DFT results

r²SCAN predicts that Hf₃Ga₅ (No. 63) has a mean atoms-in-molecules (AIM) charge on Hf of 1.37 e and a mean atoms-in-molecules (AIM) charge on Ga of -0.82 e.
r²SCAN gives Y5Zn2Ga (I4/mcm) a mean atoms-in-molecules (AIM) charge on Y of 1.30 e, a mean atoms-in-molecules (AIM) charge on Zn of -1.88 e and a mean atoms-in-molecules (AIM) charge on Ga of -2.67 e.
r2SCAN+rVV10 gives UTeCl₉ (No. 2) a mean atoms-in-molecules (AIM) charge on U of 2.50 e, a mean atoms-in-molecules (AIM) charge on Te of 1.89 e and a mean atoms-in-molecules (AIM) charge on Cl of -0.49 e.
r²SCAN gives La₂ZrRh₄Sb₃ (No. 115) a mean atoms-in-molecules (AIM) charge on La of 1.54 e, a mean atoms-in-molecules (AIM) charge on Zr of 1.42 e, a mean atoms-in-molecules (AIM) charge on Rh of -0.99 e and a mean atoms-in-molecules (AIM) charge on Sb of -0.19 e.
r2SCAN+U gives BaSrCuO₃ (No. 12) a mean atoms-in-molecules (AIM) charge on Ba of 1.50 e, a mean atoms-in-molecules (AIM) charge on Sr of 1.57 e, a mean atoms-in-molecules (AIM) charge on Cu of 0.94 e and a mean atoms-in-molecules (AIM) charge on O of -1.33 e.
r²SCAN gives FeNiAs (No. 6) a mean atoms-in-molecules (AIM) charge on Fe of 0.67 e, a mean atoms-in-molecules (AIM) charge on Ni of -0.04 e and a mean atoms-in-molecules (AIM) charge on As of -0.63 e.
r²SCAN gives Y₃SbP₂ (No. 164) a mean atoms-in-molecules (AIM) charge on Y of 1.81 e, a mean atoms-in-molecules (AIM) charge on Sb of -1.63 e and a mean atoms-in-molecules (AIM) charge on P of -1.90 e.
r²SCAN predicts that Ge₂N₃H (No. 36) has a mean atoms-in-molecules (AIM) charge on Ge of 2.20 e, a mean atoms-in-molecules (AIM) charge on N of -1.61 e and a mean atoms-in-molecules (AIM) charge on H of 0.43 e.
r2SCAN+rVV10 predicts that RbCrP₂Se₃S₄ (No. 5) has a mean atoms-in-molecules (AIM) charge on Rb of 0.85 e, a mean atoms-in-molecules (AIM) charge on Cr of 1.37 e, a mean atoms-in-molecules (AIM) charge on P of 1.14 e, a mean atoms-in-molecules (AIM) charge on Se of -0.41 e and a mean atoms-in-molecules (AIM) charge on S of -0.82 e.
r2SCAN+U predicts that NaMn2AsO6 (R3) has a mean atoms-in-molecules (AIM) charge on Na of 0.87 e, a mean atoms-in-molecules (AIM) charge on Mn of 1.79 e, a mean atoms-in-molecules (AIM) charge on As of 2.84 e and a mean atoms-in-molecules (AIM) charge on O of -1.22 e.
r2SCAN+rVV10 gives ZnGeSe₂ (No. 156) a mean atoms-in-molecules (AIM) charge on Zn of 0.81 e, a mean atoms-in-molecules (AIM) charge on Ge of 0.75 e and a mean atoms-in-molecules (AIM) charge on Se of -0.78 e.
r²SCAN predicts that NaSi₆ (No. 63) has a mean atoms-in-molecules (AIM) charge on Na of 0.84 e and a mean atoms-in-molecules (AIM) charge on Si of -0.14 e.